crystal; symmetry; system; functional; remark; result
La3Si2 (lanthanum silicide); P4/mbm; nitrogen interstitial defect; r²SCAN; -; "Eb of one added N atom 2.79 eV; effective volume of one added nitrogen atom 0.9 Å3; ΔM_tot of the cell on adding one N atom 0.26 μ_B"
Hf5Si4 (hafnium silicide); P41212; nitrogen interstitial defect; r²SCAN; -; "Eb of one added N atom 1.33 eV; effective volume of one added nitrogen atom 5.6 Å3; ΔM_tot of the cell on adding one N atom 0.00 μ_B"
Nd2ScSi2 (neodymium scandium silicide); P4/mbm; nitrogen interstitial defect; r²SCAN; 4f moments left out; "Eb of one added N atom 3.73 eV; effective volume of one added nitrogen atom 1.8 Å3; ΔM_tot of the cell on adding one N atom -0.33 μ_B"
Ni20Ga3B6 (nickel gallium boride); Fm-3m; nitrogen interstitial defect; r²SCAN; -; "Eb of one added N atom -1.76 eV; effective volume of one added nitrogen atom 8.3 Å3; ΔM_tot of the cell on adding one N atom 0.00 μ_B"
Sc10Ru2Sn5 intermetallic; Cm; nitrogen interstitial defect; r²SCAN; -; "Eb of one added N atom 2.83 eV; effective volume of one added nitrogen atom -4.6 Å3; ΔM_tot of the cell on adding one N atom 0.00 μ_B"
Ac5Si4; P6/mmm; interstitial N; r²SCAN; -; "Eb of one added N atom 2.59 eV; effective volume of one added nitrogen atom 1.3 Å3; ΔM_tot of the cell on adding one N atom -1.07 μ_B"
NaAl3 intermetallic; P63/mmc; nitrogen interstitial defect; r²SCAN; -; "Eb of one added N atom 1.44 eV; effective volume of one added nitrogen atom 3.0 Å3; ΔM_tot of the cell on adding one N atom 0.00 μ_B"
ytterbium trialuminide (YbAl3); P63/mmc; nitrogen interstitial defect; r²SCAN; -; "Eb of one added N atom 1.47 eV; effective volume of one added nitrogen atom 4.3 Å3; ΔM_tot of the cell on adding one N atom 0.00 μ_B"
Th3Co intermetallic; Pnma; nitrogen interstitial defect; r²SCAN; in a cell of 16 atoms; "Eb of one added N atom 3.11 eV; effective volume of one added nitrogen atom 5.7 Å3"
HfZr2Ni2 intermetallic; C2/m; nitrogen interstitial defect; r²SCAN; -; "Eb of one added N atom 4.34 eV; effective volume of one added nitrogen atom 0.0 Å3; ΔM_tot of the cell on adding one N atom 0.00 μ_B"
LuScAl intermetallic; P4mm; nitrogen interstitial defect; r²SCAN; -; "Eb of one added N atom 3.87 eV; effective volume of one added nitrogen atom -3.1 Å3; ΔM_tot of the cell on adding one N atom 2.84 μ_B"
SrCa2Ga2Si2 (strontium calcium gallium silicide); Immm; nitrogen interstitial defect; r²SCAN; in a cell of 14 atoms; "Eb of one added N atom 1.08 eV; effective volume of one added nitrogen atom 10.3 Å3"